| Crystal | Functional | Remark | Singlet–triplet gap (ES − ET) [kJ/mol] |
|---|---|---|---|
| gaseous Ir(SiHCl2)Cl2 | ωB97M-V//ωB97X-D3(BJ) | the singlet is spin-contaminated, so the true gap may be twice this; strong spin-orbit coupling is left out | 20.2 |
| gaseous Ni(EtCp)(CH3) | PW6B95-D3(BJ)//ωB97X-D3(BJ) | the singlet is spin-contaminated, so the true gap may be twice this | 35.8 |
| gaseous Mo(SiH2Br)Br3 | PW6B95-D3(BJ)//ωB97X-D3(BJ) | the singlet is spin-contaminated, so the true gap may be twice this | 32.1 |
| gaseous Ir(SiClF2)Cl2 | r²SCAN-D4//ωB97X-D3(BJ) | the singlet is spin-contaminated, so the true gap may be twice this; strong spin-orbit coupling is left out | 19.7 |